DFT results

| formula | symmetry | method | mean interband ε2 from 800 to 2500 nm |
|---|---|---|---|
| Pd$_{3}$Au$_{4}$Al$_{4}$ | Immm | r2SCAN | 38 |
| Au$_{5}$As | P4/mmm | r2SCAN | 44 |
| Rh$_{4}$Ge$_{3}$P | Pm | r2SCAN | 9.9 |
| La$_{3}$Pt$_{2}$Ag$_{2}$Ge$_{4}$ | Immm | r2SCAN | 25 |
| FeCo$_{3}$Ir$_{4}$ | I4/mmm | r2SCAN | 73 |
| IrCuSn4 | I41/amd | r2SCAN | 42 |
| LaAu10Zn2 | Fmmm | r2SCAN | 60 |
| Zr2Co2Al | P4/mbm | r2SCAN | 42 |
| Ca$_{2}$Rh$_{5}$GaP$_{2}$ | P4/mbm | r2SCAN | 28 |
| Y$_{8}$Pt$_{3}$PTe$_{4}$ | R-3m | r2SCAN+rVV10 | 18 |
| Y3As2S | P-3m1 | r2SCAN | 0.27 |
| Pt$_{5}$As$_{2}$ | C2/c | r2SCAN | 41 |
| Li$_{3}$Pb | Fm-3m | r2SCAN | 8.6 |
| YbPd$_{2}$Si | Pnma | r2SCAN | 34 |
| LaPd$_{2}$Al$_{4}$Si | P4/nmm | r2SCAN | 31 |
| ScHfNi$_{2}$Ga$_{4}$ | Amm2 | r2SCAN | 27 |